DFT results

crystal	space group	case	functional	remark	result
h-BN	#194	B_N–O_N center, at the measured lattice, charge 0, spin 1/2, about C1 symmetry, nucleus: N with 3 B at 1.44 to 1.45 Å, 3.25 Å from the atom with the most spin	r²SCAN on HSE06 geometries	-	¹⁴N quadrupole coupling constant e²qQ/h -0.05 MHz; net unpaired spin inside the atomic Voronoi polyhedron 0.018 electrons
hexagonal GaN	-	Be_Ga–Be_Ga center, charge -1, spin 1/2, about Cs symmetry, nucleus: N with 1 Be at 1.83 Å and 3 Ga at 1.93 Å, 2.76 Å from the atom with the most spin	r²SCAN on HSE06 geometries	-	¹⁴N quadrupole coupling constant e²qQ/h -0.69 MHz; net unpaired spin inside the atomic Voronoi polyhedron 0.067 electrons
HfZrO4	#7	C_O–N_O center, polar orthorhombic phase, Hf and Zr in alternate (001) planes, charge 0, spin 1/2, on the O site with 2 Hf and 2 Zr at a mean 2.19 Å and the O site with 2 Hf and 2 Zr at a mean 2.19 Å, about C1 symmetry, nucleus: N with 1 C at 1.43 Å, 2 Zr at 2.15 to 2.17 Å and 2 Hf at 2.41 to 2.56 Å, part of the defect, 1.43 Å from the atom with the most spin	PBEsol on HSE06 geometries	the sign means little, as η is near 1	¹⁴N quadrupole coupling constant e²qQ/h -2.51 MHz
2H-AlN	-	Ge_Al–Zn_Al center, charge -1, spin 1/2, about C1 symmetry, nucleus: N with 3 Al at 1.87 to 1.89 Å and 1 Ge at 1.99 Å, 1.99 Å from the atom with the most spin	r²SCAN on HSE06 geometries	this charge is never the stable one	¹⁴N quadrupole coupling constant e²qQ/h 1.43 MHz; net unpaired spin inside the atomic Voronoi polyhedron 0.150 electrons
o-HfO2	#29	Al_Hf–N_O center, charge -1, spin 1/2, on the O site with 3 Hf at a mean 2.10 Å, about C1 symmetry, nucleus: N with 1 Al at 1.97 Å and 2 Hf at 2.22 to 2.23 Å, part of the defect and with the most spin	r²SCAN on HSE06 geometries	the electron may be partly the host's own	¹⁴N quadrupole coupling constant e²qQ/h 5.64 MHz; net unpaired spin inside the atomic Voronoi polyhedron 0.854 electrons
theta-Al2O3	-	N_O–V_Al center, charge 0, spin 1, on the Al site with 4 O at a mean 1.77 Å and the O site with 3 Al at a mean 1.83 Å, about Cs symmetry, nucleus: N with 1 O at 1.27 Å and 1 Al at 2.30 Å, part of the defect and with the most spin	r²SCAN on HSE06 geometries	-	¹⁴N quadrupole coupling constant e²qQ/h 2.45 MHz; net unpaired spin inside the atomic Voronoi polyhedron 1.382 electrons
beta-Si3N4	-	C_N–Mg_Si center, charge 0, spin 1/2, on the N site with 3 Si at a mean 1.73 Å, about C1 symmetry, nucleus: N with 3 Si at 1.73 to 1.74 Å, 2.75 Å from the atom with the most spin	r²SCAN on HSE06 geometries	-	¹⁴N quadrupole coupling constant e²qQ/h -2.05 MHz; net unpaired spin inside the atomic Voronoi polyhedron 0.056 electrons
c-Si	-	N_Si–S_Si center, charge 0, spin 1/2, about C3v symmetry, nucleus: N with 3 Si at 1.83 Å, part of the defect, 4.48 Å from the atom with the most spin	r²SCAN on HSE06 geometries	the cell is far too small for this state; sensitive to the k-mesh	¹⁴N quadrupole coupling constant e²qQ/h -3.32 MHz; net unpaired spin inside the atomic Voronoi polyhedron 0.016 electrons
sinoite (Si2N2O)	-	N_O–O_N center, charge -1, spin 1/2, about C1 symmetry, nucleus: N with 3 Si at 1.72 to 1.75 Å, 1.75 Å from the atom with the most spin, the higher in isotropic coupling's size of 2 such	r²SCAN on HSE06 geometries	this charge is never the stable one	¹⁴N quadrupole coupling constant e²qQ/h -2.06 MHz; net unpaired spin inside the atomic Voronoi polyhedron 0.063 electrons